Relaxed structures from a DFT study of interstitial C near the interface of nitrided SiO2 on 4H-SiC(11-20)

They can include metastable forms and reference structures, such as a clean host or a free molecule. Learned potentials proposed many of the starting structures, and made any amorphous part.

A periodic cell (C69H4N12O60Si107), relaxed in HSE06:
252
Lattice="10.6618 0 0 0 10.0772 0 0.2082 1.0451 27.3764" pbc="T T T"
N 4.584 6.517 0.078
C 2.696 2.027 0.602
Si 4.49 4.963 0.599
Si 2.593 0.122 0.667
Si 8.1 0.481 0.743
Si 0.945 2.866 0.658
Si 9.932 5.387 0.698
Si 6.281 2.765 0.812
Si 0.903 7.83 0.816
Si 6.391 8.06 0.751
C 6.405 9.868 0.758
N 7.913 2.2 0.932
N 6.17 4.493 0.886
N 0.855 4.633 0.871
N 9.989 7.128 0.948
C 4.658 7.471 0.904
N 0.974 9.581 0.911
C 8.906 4.69 2.139
Si 0.072 0.241 2.227
Si 5.379 0.285 2.249
C 0.04 2.135 2.168
Si 3.562 2.704 2.226
Si 8.92 2.81 2.217
C 3.557 4.604 2.187
Si 1.803 5.268 2.21
Si 7.109 5.271 2.16
C 7.188 7.182 2.189
Si 8.975 7.799 2.223
C 3.591 9.721 2.21
C 8.97 9.71 2.186
C 5.338 2.142 2.291
C 1.838 7.154 2.268
Si 3.559 7.853 2.344
Si 4.475 5.269 3.735
Si 9.799 5.3 3.74
Si 2.699 0.256 3.768
Si 8.061 0.261 3.755
C 2.674 2.138 3.769
C 8.053 2.165 3.773
Si 0.905 2.769 3.752
Si 6.26 2.782 3.786
C 0.915 4.658 3.762
C 6.266 4.675 3.754
C 4.508 7.172 3.797
C 9.812 7.197 3.789
Si 0.932 7.801 3.794
Si 6.287 7.802 3.76
C 0.932 9.696 3.786
C 6.28 9.693 3.762
Si 0.046 0.252 5.315
Si 5.385 0.25 5.299
C 5.37 2.147 5.31
C 10.697 2.145 5.299
Si 3.59 2.768 5.298
Si 8.925 2.773 5.311
C 3.592 4.655 5.286
C 8.922 4.663 5.286
Si 1.813 5.283 5.296
Si 7.147 5.295 5.293
C 1.831 7.179 5.314
C 7.161 7.187 5.3
Si 3.609 7.803 5.322
Si 8.932 7.813 5.314
C 3.607 9.695 5.296
C 8.933 9.702 5.3
C 2.705 2.145 6.838
C 8.035 2.149 6.847
Si 0.929 2.768 6.835
Si 6.259 2.772 6.84
C 0.93 4.656 6.835
C 6.262 4.661 6.831
Si 4.486 5.288 6.827
Si 9.818 5.292 6.828
C 4.496 7.183 6.85
C 9.826 7.185 6.84
Si 0.94 7.808 6.843
Si 6.27 7.81 6.832
C 6.268 9.698 6.834
Si 2.713 10.328 6.839
Si 8.043 10.332 6.838
C 0.938 9.697 6.85
C 5.37 2.148 8.368
C 10.703 2.144 8.372
Si 3.595 2.77 8.378
Si 8.927 2.769 8.381
C 3.597 4.659 8.365
C 8.929 4.658 8.367
Si 1.821 5.288 8.368
Si 7.155 5.293 8.365
C 1.833 7.183 8.367
C 7.164 7.185 8.359
Si 3.606 7.809 8.381
Si 8.939 7.808 8.37
C 3.602 9.699 8.376
C 8.936 9.698 8.373
Si 5.379 10.332 8.365
Si 10.711 10.328 8.389
C 2.703 2.145 9.922
C 8.034 2.146 9.919
Si 0.924 2.764 9.911
Si 6.258 2.774 9.898
C 0.931 4.653 9.902
C 6.266 4.662 9.901
Si 4.492 5.291 9.899
Si 9.817 5.285 9.905
C 4.506 7.188 9.911
C 9.835 7.18 9.896
Si 0.95 7.805 9.9
Si 6.281 7.811 9.892
C 0.941 9.694 9.933
C 6.273 9.699 9.89
Si 2.716 10.327 9.92
Si 8.049 10.33 9.909
C 10.696 2.138 11.444
C 5.375 2.158 11.426
C 3.613 4.667 11.434
C 8.918 4.65 11.449
Si 1.828 5.277 11.43
Si 7.146 5.296 11.438
C 1.848 7.184 11.416
C 7.176 7.192 11.416
Si 8.962 7.81 11.428
C 8.937 9.701 11.446
Si 5.394 10.334 11.419
Si 3.586 2.775 11.462
Si 8.913 2.756 11.467
Si 3.627 7.809 11.452
C 3.608 9.706 11.46
Si 10.713 10.319 11.482
C 8.014 2.137 13.041
C 2.66 2.155 13.04
Si 0.884 2.729 13.009
Si 6.245 2.781 12.977
C 0.925 4.634 12.972
C 6.261 4.671 13.014
Si 4.476 5.3 12.992
Si 9.84 5.294 12.957
C 4.553 7.182 13.011
C 9.889 7.18 12.953
Si 0.995 7.799 12.968
Si 6.319 7.807 12.97
C 6.292 9.703 12.953
Si 2.704 10.348 13.005
Si 8.069 10.309 13.012
C 0.949 9.687 13.077
N 5.216 2.153 14.248
N 2.016 7.115 14.228
N 10.568 2.012 14.318
N 3.485 4.635 14.303
N 7.326 7.148 14.263
N 9.012 9.587 14.344
Si 1.878 5.383 14.4
Si 8.936 7.826 14.426
Si 5.345 10.47 14.368
Si 8.989 2.776 14.532
Si 3.639 2.886 14.466
C 8.997 4.68 14.545
Si 7.241 5.393 14.458
Si 3.588 7.832 14.469
C 3.649 9.698 14.478
Si 10.598 10.338 14.56
H 3.14 10.051 15.383
O 6.347 10.144 15.582
O 0.915 5.173 15.717
O 9.64 7.123 15.736
H 8.414 2.284 15.801
O 6.461 4.955 15.803
Si 9.98 5.518 15.914
O 4.183 7.331 15.893
O 3.154 2.538 15.998
O 0.454 9.905 16.071
O 4.158 4.693 17.12
Si 5.737 5.067 17.222
Si 6.39 10.032 17.162
Si 3.344 3.334 17.414
O 9.557 5.094 17.417
Si 4.63 7.609 17.415
O 5.13 9.131 17.603
O 7.762 9.35 17.6
Si 0.539 9.994 17.704
O 6.409 1.425 17.778
O 5.827 6.58 17.763
O 0.384 1.471 18.081
O 1.913 3.584 18.088
O 6.413 4.017 18.237
O 1.957 9.47 18.283
O 3.407 7.356 18.434
O 4.232 2.525 18.509
O 10.081 9.178 18.552
Si 5.839 2.587 18.712
Si 0.939 2.666 18.995
Si 9.889 5.045 18.996
Si 8.534 9.31 19.009
O 0.456 6.049 19.34
Si 2.756 8.525 19.336
O 10.326 3.551 19.431
O 7.925 8.047 19.803
O 8.64 5.517 19.923
O 8.275 10.615 19.94
O 3.984 9.29 20.052
O 1.785 2.109 20.249
O 6.324 2.36 20.217
O 1.804 7.926 20.499
Si 0.688 6.8 20.759
Si 8.461 6.893 20.781
Si 7.228 1.243 20.962
O 9.929 7.412 21.251
Si 4.591 9.773 21.465
O 6.163 10.193 21.461
Si 2.319 1.767 21.717
O 3.725 1.003 21.816
O 1.085 5.741 21.919
O 7.481 6.687 22.039
O 8.095 2.008 22.1
O 1.155 0.887 22.43
O 4.372 8.579 22.521
O 2.596 3.099 22.592
O 9.782 4.104 22.696
O 7.071 4.268 22.889
Si 8.379 3.314 23.028
Si 0.277 5.161 23.202
Si 6.866 5.829 23.283
O 5.324 6.313 23.552
Si 4.908 7.872 23.867
O 10.248 6.341 24.027
Si 0.923 10.821 24.021
Si 2.317 3.304 24.168
O 1.373 4.597 24.25
O 6.316 8.529 24.238
O 10.031 10.713 24.349
O 8.568 2.83 24.567
O 1.795 9.601 24.568
O 7.72 5.99 24.655
O 1.461 2.073 24.758
O 8.894 8.268 24.936
O 7.534 10.564 24.993
O 3.655 3.339 25.062
Si 9.118 6.679 25.104
O 3.85 8.198 25.054
Si 8.864 1.371 25.174
Si 7.475 8.977 25.223
Si 2.756 9.153 25.776
Si 4.051 3.653 26.593
O 9.524 6.175 26.589
O 4.03 5.253 26.719
O 7.209 8.565 26.747
O 3.338 10.437 26.668
O 9.188 1.354 26.755
H 0.407 3.604 26.802
O 1.818 8.355 26.823
O 5.626 3.266 26.882
H 6.062 1.106 27.229

A periodic cell (C69H4N12O60Si107, net moment 2 μB), relaxed in HSE06:
252
Lattice="10.6618 0 0 0 10.0772 0 0.2082 1.0451 27.3764" pbc="T T T"
N 4.229 6.543 0.07
C 2.702 2.028 0.606
Si 4.511 4.967 0.612
Si 2.598 0.12 0.661
Si 0.953 2.865 0.66
Si 9.942 5.383 0.703
Si 8.083 0.447 0.753
Si 6.285 2.772 0.803
Si 0.912 7.832 0.806
Si 6.346 7.975 0.767
C 6.385 9.797 0.762
N 7.902 2.175 0.938
N 6.188 4.523 0.867
N 0.867 4.634 0.873
C 4.596 7.487 0.886
N 0.977 9.582 0.914
N 9.999 7.124 0.951
C 8.916 4.679 2.14
Si 0.077 0.24 2.228
Si 5.381 0.279 2.249
C 0.045 2.133 2.168
Si 3.568 2.702 2.226
Si 8.923 2.797 2.216
C 3.57 4.605 2.188
Si 1.816 5.274 2.21
Si 7.127 5.27 2.171
C 7.211 7.17 2.196
Si 8.988 7.796 2.228
C 3.591 9.737 2.222
C 8.974 9.705 2.193
C 5.347 2.145 2.284
C 1.859 7.163 2.261
Si 3.582 7.876 2.346
Si 4.482 5.276 3.737
Si 9.81 5.297 3.741
Si 2.702 0.264 3.776
Si 8.066 0.258 3.76
C 2.68 2.145 3.772
C 8.058 2.161 3.775
Si 0.91 2.772 3.752
Si 6.266 2.779 3.785
C 0.926 4.661 3.761
C 6.272 4.673 3.753
C 4.51 7.179 3.804
C 9.826 7.195 3.792
Si 0.945 7.803 3.792
Si 6.292 7.801 3.762
C 0.936 9.698 3.789
C 6.284 9.693 3.764
Si 0.051 0.254 5.317
Si 5.389 0.251 5.301
C 0.041 2.147 5.3
C 5.375 2.147 5.309
Si 3.595 2.772 5.3
Si 8.931 2.773 5.312
C 3.6 4.659 5.287
C 8.93 4.663 5.286
Si 1.82 5.286 5.297
Si 7.155 5.295 5.293
C 1.838 7.182 5.315
C 7.169 7.187 5.3
Si 3.614 7.806 5.329
Si 8.941 7.813 5.315
C 3.61 9.699 5.301
C 8.938 9.701 5.304
C 2.71 2.148 6.84
C 8.04 2.15 6.847
Si 0.934 2.771 6.835
Si 6.264 2.774 6.839
C 0.936 4.659 6.835
C 6.268 4.662 6.831
Si 4.492 5.291 6.829
Si 9.824 5.293 6.829
C 9.833 7.186 6.842
Si 0.946 7.81 6.843
Si 6.276 7.811 6.833
C 6.273 9.699 6.835
Si 2.718 10.331 6.842
Si 8.048 10.333 6.839
C 4.502 7.186 6.854
C 0.943 9.699 6.852
C 10.708 2.146 8.372
C 5.374 2.15 8.367
Si 3.6 2.773 8.379
Si 8.932 2.771 8.381
C 3.603 4.661 8.365
C 8.934 4.66 8.367
Si 1.827 5.291 8.368
Si 7.161 5.295 8.365
C 1.838 7.185 8.368
C 7.17 7.187 8.36
Si 3.612 7.812 8.383
Si 8.944 7.81 8.371
C 3.607 9.702 8.379
C 8.941 9.7 8.373
Si 5.383 10.334 8.366
Si 10.716 10.33 8.389
C 2.707 2.148 9.922
C 8.038 2.149 9.918
Si 0.929 2.767 9.911
Si 6.263 2.776 9.897
C 0.936 4.656 9.901
C 6.27 4.665 9.9
Si 4.497 5.294 9.899
Si 9.822 5.288 9.905
C 4.511 7.19 9.913
C 9.84 7.183 9.897
Si 0.954 7.808 9.9
Si 6.286 7.814 9.892
C 0.946 9.697 9.934
C 6.277 9.701 9.89
Si 2.72 10.33 9.921
Si 8.053 10.332 9.909
C 10.7 2.141 11.443
C 5.378 2.161 11.425
C 3.617 4.669 11.434
C 8.922 4.653 11.448
Si 1.832 5.281 11.43
Si 7.15 5.299 11.437
C 1.852 7.187 11.416
C 7.18 7.195 11.415
Si 8.966 7.813 11.428
C 8.94 9.704 11.445
Si 5.397 10.337 11.418
Si 3.59 2.778 11.462
Si 8.917 2.759 11.467
Si 3.632 7.812 11.453
C 3.612 9.709 11.461
Si 10.717 10.322 11.482
C 8.017 2.14 13.04
C 2.663 2.158 13.04
Si 0.887 2.733 13.008
Si 6.249 2.785 12.976
C 0.929 4.637 12.972
C 6.266 4.675 13.011
Si 4.48 5.303 12.992
Si 9.844 5.297 12.957
C 4.557 7.185 13.011
C 9.893 7.183 12.953
Si 0.999 7.802 12.968
Si 6.322 7.81 12.97
C 6.295 9.706 12.953
Si 8.072 10.312 13.01
Si 2.707 10.351 13.005
C 0.953 9.69 13.076
N 5.219 2.157 14.246
N 2.019 7.119 14.227
N 10.571 2.015 14.316
N 3.489 4.639 14.302
N 7.33 7.151 14.262
N 9.013 9.59 14.341
Si 1.882 5.386 14.4
Si 8.94 7.829 14.425
Si 5.349 10.474 14.367
Si 8.992 2.78 14.531
Si 3.643 2.889 14.466
C 9 4.683 14.545
Si 7.245 5.396 14.456
Si 3.591 7.836 14.47
C 3.653 9.701 14.478
Si 10.598 10.342 14.556
H 3.144 10.054 15.384
O 6.353 10.151 15.58
O 0.919 5.176 15.716
O 9.643 7.126 15.736
H 8.418 2.287 15.8
O 6.459 4.959 15.796
Si 9.984 5.521 15.913
O 4.18 7.331 15.894
O 3.159 2.541 15.997
O 0.447 9.909 16.068
O 4.16 4.698 17.121
Si 5.738 5.072 17.217
Si 6.391 10.036 17.16
Si 3.348 3.336 17.415
O 9.565 5.096 17.417
Si 4.632 7.612 17.414
O 5.129 9.136 17.594
O 7.759 9.347 17.601
Si 0.531 9.993 17.7
O 6.414 1.427 17.779
O 5.832 6.585 17.757
O 0.385 1.468 18.086
O 1.917 3.58 18.089
O 6.42 4.022 18.226
O 1.947 9.455 18.263
O 3.417 7.357 18.442
O 4.24 2.531 18.508
O 10.075 9.177 18.551
Si 5.847 2.594 18.708
Si 0.943 2.662 18.999
Si 9.897 5.046 18.997
Si 8.53 9.309 19.011
O 0.464 6.049 19.343
Si 2.751 8.53 19.327
O 10.332 3.552 19.432
O 7.92 8.047 19.807
O 8.648 5.518 19.922
O 8.274 10.617 19.939
O 3.965 9.336 20.02
O 6.338 2.379 20.213
O 1.789 2.106 20.252
O 1.809 7.928 20.498
Si 0.69 6.804 20.761
Si 8.464 6.893 20.781
Si 7.229 1.252 20.957
O 9.931 7.421 21.245
Si 4.582 9.782 21.44
O 6.15 10.211 21.443
Si 2.303 1.764 21.728
O 3.703 0.987 21.845
O 1.073 5.744 21.926
O 7.492 6.674 22.043
O 8.096 2.003 22.104
O 1.124 0.899 22.432
O 4.389 8.542 22.447
O 2.583 3.096 22.602
O 9.78 4.098 22.727
O 7.07 4.258 22.901
Si 8.376 3.302 23.044
Si 0.271 5.167 23.214
Si 6.868 5.822 23.284
O 5.324 6.305 23.543
Si 4.912 7.875 23.814
O 10.237 6.351 24.033
Si 0.9 10.823 24.026
Si 2.3 3.304 24.178
O 6.331 8.526 24.171
O 1.374 4.612 24.259
O 10.008 10.692 24.357
O 8.543 2.8 24.58
O 1.79 9.613 24.559
O 7.714 5.988 24.663
O 1.422 2.085 24.759
O 3.857 8.245 24.982
O 8.877 8.263 25
O 3.64 3.332 25.072
Si 9.112 6.672 25.122
O 7.508 10.537 25.056
Si 8.845 1.343 25.192
Si 7.435 8.944 25.234
Si 2.764 9.162 25.762
Si 4.06 3.642 26.596
O 9.525 6.154 26.599
O 3.316 10.467 26.64
O 4.073 5.24 26.729
O 7.06 8.458 26.719
O 9.182 1.334 26.771
H 0.414 3.606 26.805
O 1.796 8.372 26.795
O 5.638 3.249 26.88
H 6.051 1.045 27.231

A periodic cell (C69H4N12O60Si107, charge -1, net moment 1 μB), relaxed in HSE06:
252
Lattice="10.6618 0 0 0 10.0772 0 0.2082 1.0451 27.3764" pbc="T T T"
Si 4.419 5.233 0.478
C 2.69 2.064 0.587
Si 2.604 0.113 0.669
Si 0.936 2.905 0.652
Si 9.913 5.424 0.705
Si 8.018 0.502 0.752
Si 6.242 2.9 0.792
N 6.116 4.662 0.83
Si 0.859 7.868 0.793
Si 6.316 7.985 0.784
C 6.332 9.83 0.765
N 7.854 2.243 0.931
N 0.833 4.671 0.882
C 4.587 7.439 0.934
N 0.951 9.624 0.907
N 9.942 7.163 0.968
C 3.547 4.708 2.132
C 8.873 4.73 2.138
Si 0.049 0.289 2.212
Si 5.345 0.342 2.244
C 0.016 2.182 2.163
Si 3.549 2.793 2.191
Si 8.889 2.849 2.204
Si 1.79 5.338 2.196
Si 7.077 5.344 2.152
C 7.193 7.232 2.231
Si 8.953 7.851 2.239
C 8.937 9.764 2.196
C 5.322 2.22 2.273
C 1.816 7.223 2.265
Si 3.553 7.92 2.343
C 3.565 9.791 2.258
Si 0.885 2.826 3.738
C 6.239 4.728 3.746
Si 4.45 5.339 3.703
Si 9.778 5.351 3.731
Si 2.676 0.326 3.774
Si 8.038 0.312 3.758
C 2.659 2.214 3.756
C 8.03 2.214 3.775
Si 6.238 2.838 3.775
C 0.894 4.715 3.757
C 4.486 7.237 3.817
C 9.802 7.249 3.802
Si 0.919 7.859 3.787
Si 6.263 7.861 3.767
C 0.908 9.755 3.789
C 6.257 9.755 3.768
Si 5.362 0.304 5.297
Si 10.687 0.304 5.31
C 5.349 2.2 5.307
C 10.679 2.198 5.298
Si 3.569 2.828 5.285
Si 8.906 2.824 5.304
C 3.574 4.712 5.274
C 8.901 4.713 5.286
Si 1.794 5.336 5.285
Si 7.125 5.346 5.28
C 1.814 7.233 5.318
C 7.143 7.238 5.308
Si 3.59 7.859 5.325
Si 8.915 7.862 5.315
C 3.583 9.754 5.31
C 8.913 9.751 5.308
Si 2.695 0.301 6.841
Si 8.025 0.301 6.837
C 2.688 2.195 6.837
C 8.017 2.195 6.847
Si 0.911 2.816 6.828
Si 6.24 2.82 6.832
C 0.912 4.704 6.833
C 6.243 4.708 6.828
Si 4.467 5.337 6.815
Si 9.8 5.338 6.821
C 9.81 7.231 6.846
Si 0.923 7.855 6.839
Si 6.252 7.856 6.833
C 6.25 9.745 6.837
C 4.478 7.232 6.857
C 0.919 9.745 6.853
C 5.354 2.19 8.368
C 10.687 2.186 8.373
Si 3.578 2.813 8.372
Si 8.911 2.81 8.377
C 3.582 4.701 8.362
C 8.913 4.699 8.367
Si 1.805 5.33 8.361
Si 7.139 5.334 8.358
C 1.817 7.225 8.37
C 7.149 7.226 8.363
Si 8.924 7.849 8.37
Si 3.591 7.851 8.381
C 3.586 9.742 8.383
C 8.92 9.739 8.377
Si 5.362 10.373 8.364
Si 10.695 10.369 8.386
C 2.689 2.182 9.924
C 8.02 2.182 9.921
Si 0.91 2.8 9.908
Si 6.244 2.809 9.895
C 0.917 4.689 9.901
C 6.252 4.698 9.9
Si 4.478 5.327 9.893
Si 9.803 5.32 9.902
C 4.492 7.224 9.914
C 9.821 7.216 9.9
Si 0.936 7.84 9.898
Si 6.268 7.846 9.892
C 0.927 9.73 9.935
C 6.259 9.735 9.892
Si 2.702 10.363 9.921
Si 8.035 10.365 9.909
C 5.362 2.188 11.427
C 10.685 2.169 11.446
C 3.602 4.696 11.434
Si 1.816 5.307 11.426
Si 7.134 5.326 11.435
C 1.836 7.214 11.417
C 7.165 7.222 11.419
Si 8.951 7.839 11.43
C 8.925 9.731 11.449
Si 5.382 10.363 11.418
Si 3.573 2.804 11.461
Si 8.901 2.785 11.466
C 8.907 4.68 11.45
Si 3.616 7.839 11.451
C 3.596 9.736 11.464
Si 10.702 10.348 11.48
C 2.65 2.178 13.045
C 8.002 2.159 13.042
Si 0.874 2.753 13.009
Si 6.234 2.804 12.977
C 0.918 4.659 12.973
C 6.253 4.694 13.012
Si 4.467 5.322 12.991
Si 9.832 5.317 12.957
C 4.544 7.205 13.009
C 9.88 7.204 12.958
Si 0.986 7.822 12.969
Si 6.31 7.829 12.972
C 6.282 9.725 12.952
Si 8.059 10.33 13.013
Si 2.695 10.371 13.008
C 0.94 9.711 13.075
N 2.008 7.136 14.23
N 10.559 2.03 14.319
N 5.209 2.172 14.252
N 3.481 4.654 14.308
N 7.315 7.164 14.27
N 9.002 9.604 14.348
Si 1.875 5.402 14.399
Si 8.928 7.839 14.435
Si 5.338 10.488 14.369
Si 8.98 2.794 14.531
Si 3.631 2.904 14.472
C 8.992 4.696 14.546
Si 7.233 5.406 14.458
Si 3.583 7.848 14.469
C 3.641 9.715 14.483
Si 10.591 10.354 14.555
H 3.134 10.067 15.39
O 6.35 10.148 15.57
O 0.92 5.183 15.718
O 9.629 7.123 15.745
H 8.406 2.303 15.801
O 6.45 4.936 15.791
Si 9.983 5.519 15.919
O 4.19 7.322 15.879
O 3.146 2.538 16.002
O 0.461 9.905 16.055
Si 6.424 9.991 17.145
O 4.169 4.65 17.158
Si 5.748 5.032 17.225
Si 3.376 3.274 17.446
O 9.6 5.056 17.421
Si 4.651 7.584 17.401
O 5.152 9.106 17.582
O 7.774 9.25 17.559
O 5.845 6.55 17.747
Si 0.555 9.941 17.69
O 6.502 1.377 17.772
O 0.399 1.401 18.12
O 1.975 3.472 18.192
O 6.45 3.978 18.219
O 1.979 9.41 18.24
O 3.437 7.316 18.422
O 4.306 2.441 18.483
O 10.101 9.083 18.5
Si 5.91 2.535 18.7
Si 9.953 4.979 18.999
Si 8.556 9.21 18.968
Si 0.972 2.557 19.078
O 0.524 5.976 19.343
Si 2.786 8.493 19.316
O 10.367 3.484 19.446
O 7.954 7.956 19.78
O 8.699 5.448 19.911
O 8.308 10.526 19.876
O 4.008 9.284 20.002
O 6.405 2.313 20.2
O 1.738 1.94 20.354
O 1.841 7.892 20.478
Si 0.742 6.753 20.756
Si 8.518 6.82 20.771
Si 7.289 1.161 20.924
O 9.979 7.374 21.214
Si 4.639 9.682 21.44
O 6.208 10.127 21.412
O 3.772 0.894 21.848
Si 2.333 1.612 21.823
O 1.137 5.714 21.928
O 8.212 1.885 22.036
O 7.579 6.573 22.044
O 4.476 8.404 22.39
O 2.612 2.982 22.633
O 9.874 4.02 22.636
O 1.256 10.789 22.621
O 7.188 4.113 22.853
Si 8.509 3.174 22.985
Si 0.323 5.098 23.196
Si 6.944 5.668 23.249
O 5.403 6.142 23.436
Si 4.895 7.672 23.778
O 10.242 6.247 24.019
Si 2.344 3.238 24.208
O 1.405 4.538 24.248
O 6.226 8.433 24.273
Si 1.145 10.647 24.254
O 8.764 2.638 24.488
O 10.242 10.474 24.609
O 7.742 5.822 24.654
O 3.723 7.795 24.841
O 2.168 9.576 24.776
O 1.518 2.031 24.862
O 8.816 8.138 24.918
O 7.628 10.442 24.934
O 3.697 3.364 25.064
Si 9.11 6.572 25.102
Si 8.983 1.202 25.195
Si 7.419 8.875 25.223
Si 3.029 8.779 26.029
Si 4.048 3.729 26.596
O 9.518 6.141 26.603
O 4.015 5.326 26.695
O 9.126 1.339 26.792
H 0.388 3.646 26.803
O 1.642 8.305 26.801
O 7.127 8.51 26.756
O 3.422 10.291 26.841
O 5.626 3.348 26.875
H 5.989 1.076 27.238
N 4.248 7.82 27.22
